Relaxed structures from a DFT study of interstitial Ga at the Lomer edge dislocation in Si (Fd-3m)

They can include metastable forms and reference structures, such as a clean host or a free molecule. Learned potentials proposed many of the starting structures, and made any amorphous part.

The defect in the dipole's cell (GaSi560, net moment 0.9 μB), relaxed in r2SCAN:
561
Lattice="19.118 -19.3038 -1.9265 19.1181 19.3038 1.9234 0 0 15.3992" pbc="T T T"
Si 19.198 -17.249 -0.002
Si 21.216 -15.867 -0.003
Si 17.394 -15.835 -0.003
Si 15.895 -11.675 -0.002
Si 19.63 -11.739 -0.003
Si 23.47 -11.737 -0.003
Si 12.125 -11.552 -0.001
Si 25.451 -10.376 -0.004
Si 10.192 -10.287 -0.001
Si 14.05 -10.29 -0.002
Si 17.786 -10.316 -0.002
Si 21.555 -10.347 -0.003
Si 8.274 -6.469 -0.001
Si 12.118 -6.468 -0.001
Si 15.831 -6.306 -0.001
Si 19.535 -6.194 -0.003
Si 23.397 -6.172 -0.003
Si 27.34 -6.063 -0.009
Si 31.282 -6.061 -0.009
Si 10.196 -5.236 -0.001
Si 6.491 -5.02 -0.001
Si 13.902 -5.019 -0.001
Si 17.584 -4.813 -0.002
Si 21.4 -4.805 -0.004
Si 25.292 -4.747 -0.01
Si 33.333 -4.747 -0.008
Si 29.312 -4.626 -0.033
Si 9.007 -1.243 -0.001
Si 11.39 -1.242 -0.001
Si 5.411 -0.765 0
Si 14.985 -0.763 -0.002
Si 1.539 -0.709 -0.001
Si 18.853 -0.71 -0.002
Si 22.719 -0.674 -0.006
Si 35.903 -0.667 -0.007
Si 26.653 -0.544 -0.016
Si 31.961 -0.538 -0.016
Si 18.848 -18.591 1.924
Si 17.58 -14.482 1.924
Si 21.395 -14.497 1.923
Si 19.533 -13.105 1.923
Si 23.397 -13.139 1.922
Si 15.827 -12.989 1.922
Si 10.194 -9.007 1.924
Si 14.052 -9.005 1.923
Si 17.786 -8.98 1.923
Si 21.554 -8.956 1.922
Si 25.448 -8.943 1.922
Si 29.312 -8.937 1.922
Si 8.261 -7.744 1.924
Si 12.127 -7.743 1.924
Si 15.897 -7.619 1.923
Si 19.632 -7.561 1.922
Si 23.474 -7.573 1.922
Si 27.376 -7.498 1.922
Si 10.197 -3.99 1.924
Si 6.585 -3.719 1.924
Si 13.811 -3.718 1.924
Si 17.395 -3.457 1.922
Si 21.214 -3.437 1.922
Si 25.133 -3.362 1.922
Si 33.485 -3.358 1.923
Si 29.308 -3.234 1.921
Si 8.508 -2.476 1.923
Si 11.886 -2.476 1.924
Si 4.987 -2.097 1.925
Si 15.409 -2.096 1.923
Si 19.205 -2.052 1.923
Si 23.053 -2.019 1.923
Si 35.575 -2.016 1.921
Si 27.048 -1.923 1.922
Si 31.57 -1.916 1.921
Ga 29.285 -0.319 1.928
Si 7.941 1.894 1.924
Si 12.452 1.894 1.924
Si 3.938 2.021 1.924
Si 16.449 2.023 1.924
Si 20.302 2.055 1.924
Si 24.086 2.106 1.924
Si 34.526 2.106 1.92
Si 27.617 2.487 1.921
Si 30.998 2.486 1.922
Si 10.198 3.108 1.924
Si 6.045 3.341 1.923
Si 14.346 3.342 1.925
Si 18.29 3.438 1.924
Si 22.105 3.468 1.924
Si 25.687 3.725 1.923
Si 32.927 3.727 1.922
Si 29.308 4 1.922
Si 8.258 7.477 1.923
Si 12.131 7.477 1.924
Si 16.035 7.567 1.924
Si 19.874 7.566 1.924
Si 23.608 7.627 1.923
Si 27.378 7.752 1.923
Si 10.195 8.919 1.923
Si 14.057 8.929 1.923
Si 17.95 8.958 1.924
Si 21.718 8.988 1.923
Si 25.453 9.013 1.923
Si 23.68 12.997 1.923
Si 16.11 13.134 1.924
Si 19.974 13.11 1.924
Si 18.11 14.498 1.923
Si 21.926 14.489 1.923
Si 19.199 -17.248 3.849
Si 21.216 -15.867 3.848
Si 17.393 -15.838 3.848
Si 15.894 -11.676 3.848
Si 19.63 -11.738 3.848
Si 23.47 -11.737 3.847
Si 12.126 -11.551 3.849
Si 25.451 -10.376 3.848
Si 10.192 -10.288 3.849
Si 14.051 -10.289 3.848
Si 17.785 -10.316 3.847
Si 21.555 -10.346 3.847
Si 8.274 -6.469 3.849
Si 12.118 -6.468 3.848
Si 15.831 -6.305 3.848
Si 19.535 -6.193 3.847
Si 23.396 -6.172 3.847
Si 10.196 -5.236 3.849
Si 6.49 -5.02 3.849
Si 13.902 -5.019 3.848
Si 17.584 -4.813 3.847
Si 21.4 -4.804 3.848
Si 9.007 -1.243 3.849
Si 11.39 -1.242 3.849
Si 5.411 -0.765 3.849
Si 14.985 -0.763 3.848
Si 1.539 -0.709 3.85
Si 18.853 -0.71 3.849
Si 35.902 -0.667 3.85
Si 7.547 0.544 3.849
Si 12.848 0.546 3.849
Si 3.603 0.668 3.849
Si 16.79 0.674 3.849
Si 20.659 0.716 3.849
Si 24.511 0.781 3.85
Si 34.103 0.778 3.846
Si 10.196 4.569 3.849
Si 6.171 4.738 3.849
Si 14.219 4.739 3.849
Si 18.109 4.807 3.849
Si 25.604 5.029 3.848
Si 33.014 5.03 3.848
Si 8.234 6.031 3.849
Si 12.158 6.032 3.849
Si 16.109 6.167 3.85
Si 23.672 6.313 3.847
Si 27.387 6.477 3.848
Si 31.23 6.477 3.847
Si 17.952 10.348 3.849
Si 21.721 10.324 3.848
Si 25.455 10.298 3.848
Si 14.058 10.362 3.849
Si 16.033 11.733 3.849
Si 19.875 11.743 3.848
Si 23.611 11.684 3.847
Si 12.132 11.807 3.849
Si 22.118 15.845 3.848
Si 18.294 15.867 3.848
Si 20.309 17.252 3.848
Si 27.34 -6.062 3.853
Si 31.282 -6.061 3.853
Si 25.291 -4.747 3.853
Si 33.333 -4.747 3.853
Si 29.311 -4.625 3.877
Si 22.718 -0.674 3.851
Si 26.652 -0.544 3.86
Si 31.961 -0.538 3.86
Si 28.1 1.282 3.89
Si 30.511 1.283 3.889
Si 21.919 4.82 3.851
Si 29.309 5.243 3.851
Si 19.969 6.201 3.85
Si 18.848 -18.593 5.773
Si 17.581 -14.482 5.774
Si 21.396 -14.497 5.773
Si 19.534 -13.105 5.773
Si 23.398 -13.139 5.772
Si 15.832 -12.984 5.776
Si 10.194 -9.006 5.773
Si 14.052 -9.004 5.772
Si 17.787 -8.979 5.772
Si 21.554 -8.956 5.772
Si 25.447 -8.943 5.774
Si 29.312 -8.935 5.773
Si 8.261 -7.743 5.774
Si 12.127 -7.743 5.773
Si 15.897 -7.618 5.773
Si 19.633 -7.56 5.772
Si 23.474 -7.573 5.773
Si 27.373 -7.498 5.779
Si 10.197 -3.99 5.774
Si 6.585 -3.72 5.774
Si 13.811 -3.718 5.774
Si 17.395 -3.457 5.772
Si 21.218 -3.435 5.772
Si 25.162 -3.342 5.772
Si 33.46 -3.342 5.773
Si 29.309 -3.119 5.772
Si 8.508 -2.476 5.773
Si 11.886 -2.477 5.774
Si 4.986 -2.098 5.774
Si 15.409 -2.096 5.773
Si 19.206 -2.053 5.774
Si 23.062 -2.024 5.774
Si 35.566 -2.021 5.773
Si 27.063 -1.901 5.778
Si 31.559 -1.899 5.777
Si 7.942 1.894 5.774
Si 12.452 1.894 5.774
Si 3.939 2.021 5.774
Si 16.448 2.024 5.774
Si 20.3 2.056 5.774
Si 24.088 2.106 5.779
Si 34.523 2.105 5.776
Si 27.603 2.507 5.82
Si 31.011 2.506 5.819
Si 10.197 3.108 5.774
Si 6.046 3.341 5.774
Si 14.346 3.343 5.775
Si 18.289 3.438 5.775
Si 22.105 3.466 5.777
Si 25.676 3.738 5.781
Si 32.937 3.739 5.78
Si 29.307 4.003 5.78
Si 8.258 7.477 5.774
Si 12.131 7.477 5.774
Si 16.035 7.567 5.775
Si 19.873 7.567 5.775
Si 23.609 7.627 5.772
Si 27.378 7.753 5.773
Si 10.195 8.919 5.775
Si 14.057 8.929 5.775
Si 17.95 8.958 5.775
Si 21.718 8.987 5.772
Si 25.452 9.014 5.772
Si 23.68 12.997 5.772
Si 16.11 13.134 5.774
Si 19.974 13.111 5.773
Si 18.109 14.499 5.774
Si 21.926 14.489 5.773
Si 19.198 -17.249 7.698
Si 21.216 -15.868 7.697
Si 17.391 -15.84 7.697
Si 15.899 -11.67 7.698
Si 19.631 -11.737 7.697
Si 23.47 -11.737 7.697
Si 12.127 -11.546 7.698
Si 25.451 -10.376 7.699
Si 10.192 -10.285 7.699
Si 14.053 -10.286 7.698
Si 17.789 -10.312 7.698
Si 21.556 -10.346 7.697
Si 8.274 -6.469 7.699
Si 12.118 -6.468 7.698
Si 15.831 -6.306 7.698
Si 19.536 -6.193 7.697
Si 23.399 -6.169 7.696
Si 27.348 -6.044 7.697
Si 31.273 -6.043 7.698
Si 10.196 -5.236 7.699
Si 6.49 -5.021 7.699
Si 13.902 -5.019 7.698
Si 17.584 -4.813 7.697
Si 21.4 -4.805 7.697
Si 25.292 -4.742 7.697
Si 33.332 -4.742 7.698
Si 29.311 -4.581 7.699
Si 9.007 -1.244 7.698
Si 11.389 -1.242 7.699
Si 5.412 -0.765 7.699
Si 14.984 -0.763 7.698
Si 1.539 -0.709 7.699
Si 18.851 -0.71 7.698
Si 22.718 -0.673 7.698
Si 35.902 -0.666 7.697
Si 26.655 -0.548 7.699
Si 31.96 -0.544 7.699
Si 7.547 0.544 7.699
Si 12.848 0.546 7.699
Si 3.604 0.667 7.699
Si 16.789 0.674 7.699
Si 20.658 0.714 7.698
Si 24.52 0.769 7.699
Si 34.096 0.768 7.697
Si 28.116 1.238 7.711
Si 30.497 1.24 7.711
Si 10.196 4.569 7.699
Si 6.171 4.738 7.699
Si 14.218 4.739 7.7
Si 18.107 4.807 7.699
Si 21.917 4.821 7.701
Si 25.596 5.036 7.705
Si 33.021 5.037 7.704
Si 29.309 5.253 7.702
Si 8.235 6.031 7.699
Si 12.157 6.033 7.7
Si 16.108 6.168 7.7
Si 19.967 6.201 7.7
Si 23.666 6.319 7.701
Si 27.384 6.48 7.699
Si 31.234 6.481 7.698
Si 17.952 10.349 7.699
Si 21.72 10.325 7.696
Si 25.455 10.299 7.697
Si 14.059 10.361 7.702
Si 16.033 11.733 7.7
Si 19.874 11.744 7.698
Si 23.61 11.685 7.697
Si 12.134 11.807 7.706
Si 22.117 15.845 7.698
Si 18.29 15.869 7.699
Si 20.307 17.251 7.698
Si 18.848 -18.593 9.622
Si 17.581 -14.482 9.621
Si 21.395 -14.497 9.621
Si 19.534 -13.105 9.621
Si 23.397 -13.14 9.621
Si 15.832 -12.984 9.62
Si 10.194 -9.006 9.624
Si 14.052 -9.004 9.624
Si 17.787 -8.979 9.624
Si 21.555 -8.954 9.621
Si 25.45 -8.939 9.622
Si 29.312 -8.931 9.622
Si 8.261 -7.743 9.624
Si 12.127 -7.742 9.624
Si 15.897 -7.618 9.624
Si 19.633 -7.56 9.623
Si 23.475 -7.57 9.621
Si 27.377 -7.489 9.622
Si 10.197 -3.99 9.624
Si 6.585 -3.72 9.624
Si 13.81 -3.718 9.623
Si 17.395 -3.457 9.622
Si 21.218 -3.435 9.622
Si 25.161 -3.344 9.621
Si 33.46 -3.343 9.622
Si 29.308 -3.114 9.621
Si 8.508 -2.476 9.623
Si 11.886 -2.477 9.624
Si 4.986 -2.098 9.624
Si 15.409 -2.096 9.623
Si 19.205 -2.053 9.623
Si 23.061 -2.024 9.622
Si 35.566 -2.02 9.621
Si 27.057 -1.9 9.622
Si 31.563 -1.898 9.622
Si 7.942 1.894 9.623
Si 12.452 1.894 9.624
Si 3.939 2.021 9.624
Si 16.448 2.024 9.623
Si 20.301 2.056 9.623
Si 24.091 2.102 9.623
Si 34.522 2.103 9.621
Si 27.616 2.486 9.621
Si 30.999 2.486 9.623
Si 10.198 3.107 9.624
Si 6.046 3.34 9.623
Si 14.346 3.342 9.624
Si 18.289 3.437 9.624
Si 22.108 3.464 9.624
Si 25.689 3.724 9.622
Si 32.925 3.726 9.622
Si 29.308 3.997 9.622
Si 8.259 7.478 9.624
Si 12.13 7.478 9.625
Si 16.035 7.567 9.625
Si 19.872 7.568 9.624
Si 23.603 7.634 9.623
Si 27.376 7.757 9.622
Si 10.195 8.92 9.625
Si 14.057 8.928 9.626
Si 17.949 8.959 9.625
Si 21.714 8.993 9.623
Si 25.45 9.016 9.623
Si 23.68 12.997 9.622
Si 16.107 13.137 9.624
Si 19.974 13.111 9.623
Si 18.109 14.498 9.623
Si 21.926 14.489 9.623
Si 19.199 -17.249 11.546
Si 21.216 -15.867 11.546
Si 17.393 -15.838 11.545
Si 15.894 -11.676 11.548
Si 19.63 -11.738 11.546
Si 23.47 -11.737 11.545
Si 12.126 -11.551 11.547
Si 25.45 -10.376 11.544
Si 10.192 -10.288 11.548
Si 14.051 -10.289 11.548
Si 17.785 -10.316 11.548
Si 21.555 -10.346 11.546
Si 8.274 -6.469 11.549
Si 12.118 -6.468 11.549
Si 15.831 -6.305 11.548
Si 19.536 -6.193 11.547
Si 23.399 -6.169 11.547
Si 27.348 -6.044 11.546
Si 31.273 -6.043 11.546
Si 10.196 -5.236 11.549
Si 6.49 -5.02 11.549
Si 13.902 -5.019 11.548
Si 17.585 -4.812 11.547
Si 21.401 -4.804 11.547
Si 25.292 -4.742 11.546
Si 33.332 -4.742 11.547
Si 29.311 -4.581 11.544
Si 9.007 -1.244 11.548
Si 11.389 -1.242 11.549
Si 5.412 -0.765 11.549
Si 14.984 -0.763 11.548
Si 1.539 -0.709 11.549
Si 18.851 -0.71 11.547
Si 22.718 -0.672 11.547
Si 35.902 -0.666 11.545
Si 26.656 -0.548 11.545
Si 31.96 -0.544 11.544
Si 7.547 0.544 11.549
Si 12.848 0.546 11.549
Si 3.604 0.667 11.549
Si 16.789 0.674 11.548
Si 20.658 0.714 11.547
Si 24.52 0.769 11.547
Si 34.096 0.768 11.545
Si 28.116 1.239 11.533
Si 30.497 1.241 11.534
Si 10.196 4.569 11.548
Si 6.171 4.738 11.548
Si 14.218 4.739 11.549
Si 18.108 4.807 11.548
Si 21.918 4.821 11.547
Si 25.596 5.036 11.539
Si 33.022 5.037 11.539
Si 29.309 5.253 11.542
Si 8.235 6.03 11.548
Si 12.157 6.032 11.549
Si 16.109 6.166 11.549
Si 19.968 6.201 11.548
Si 23.667 6.319 11.544
Si 27.384 6.48 11.545
Si 31.234 6.481 11.545
Si 21.72 10.325 11.549
Si 25.454 10.299 11.548
Si 14.056 10.366 11.549
Si 17.951 10.35 11.549
Si 16.032 11.735 11.549
Si 19.874 11.745 11.549
Si 23.61 11.685 11.548
Si 12.13 11.815 11.549
Si 22.117 15.845 11.548
Si 18.29 15.869 11.548
Si 20.307 17.251 11.547
Si 27.603 2.507 13.424
Si 31.011 2.506 13.427
Si 18.848 -18.591 13.471
Si 17.58 -14.482 13.47
Si 21.395 -14.497 13.471
Si 19.533 -13.105 13.471
Si 23.397 -13.139 13.471
Si 15.827 -12.989 13.474
Si 10.194 -9.007 13.473
Si 14.052 -9.005 13.473
Si 17.786 -8.98 13.473
Si 21.554 -8.956 13.471
Si 25.447 -8.944 13.469
Si 29.312 -8.935 13.47
Si 8.261 -7.744 13.474
Si 12.127 -7.743 13.473
Si 15.897 -7.619 13.473
Si 19.632 -7.561 13.471
Si 23.474 -7.573 13.47
Si 27.373 -7.498 13.464
Si 10.197 -3.99 13.474
Si 6.585 -3.719 13.474
Si 13.811 -3.718 13.473
Si 17.395 -3.457 13.472
Si 21.218 -3.435 13.471
Si 25.162 -3.343 13.47
Si 33.46 -3.342 13.472
Si 29.309 -3.12 13.471
Si 8.508 -2.476 13.473
Si 11.886 -2.476 13.474
Si 4.986 -2.098 13.474
Si 15.409 -2.096 13.473
Si 19.206 -2.052 13.472
Si 23.062 -2.024 13.47
Si 35.565 -2.021 13.47
Si 27.063 -1.902 13.466
Si 31.559 -1.899 13.466
Si 7.942 1.894 13.473
Si 12.452 1.894 13.473
Si 3.939 2.021 13.473
Si 16.448 2.024 13.473
Si 20.3 2.056 13.472
Si 24.089 2.105 13.468
Si 34.524 2.105 13.466
Si 10.198 3.107 13.473
Si 6.046 3.34 13.473
Si 14.346 3.342 13.474
Si 18.289 3.438 13.473
Si 22.106 3.465 13.472
Si 25.676 3.738 13.464
Si 32.937 3.739 13.463
Si 29.307 4.003 13.464
Si 8.259 7.477 13.472
Si 12.131 7.478 13.473
Si 16.036 7.567 13.473
Si 19.873 7.567 13.473
Si 23.609 7.627 13.473
Si 27.378 7.753 13.472
Si 10.195 8.92 13.472
Si 14.058 8.928 13.471
Si 17.95 8.958 13.473
Si 21.719 8.988 13.473
Si 25.452 9.014 13.473
Si 23.68 12.997 13.473
Si 16.107 13.137 13.474
Si 19.973 13.111 13.474
Si 18.108 14.499 13.473
Si 21.926 14.489 13.473
Si 7.547 0.544 15.398
Si 12.849 0.546 15.398
Si 3.603 0.668 15.398
Si 16.79 0.674 15.398
Si 20.659 0.716 15.397
Si 24.512 0.78 15.398
Si 34.103 0.778 15.394
Si 28.101 1.281 15.353
Si 30.511 1.282 15.356
Si 10.196 4.569 15.398
Si 6.171 4.738 15.398
Si 14.219 4.739 15.398
Si 18.109 4.807 15.398
Si 21.919 4.82 15.397
Si 25.604 5.029 15.397
Si 33.014 5.03 15.396
Si 29.309 5.244 15.393
Si 8.234 6.031 15.397
Si 12.158 6.032 15.398
Si 16.109 6.167 15.398
Si 19.969 6.201 15.398
Si 23.672 6.313 15.398
Si 27.387 6.477 15.397
Si 31.231 6.478 15.396
Si 17.952 10.348 15.399
Si 21.721 10.324 15.398
Si 25.455 10.298 15.398
Si 14.059 10.361 15.395
Si 16.033 11.733 15.397
Si 19.875 11.743 15.398
Si 23.611 11.684 15.397
Si 12.134 11.806 15.391
Si 22.117 15.845 15.398
Si 18.29 15.869 15.398
Si 20.307 17.252 15.397
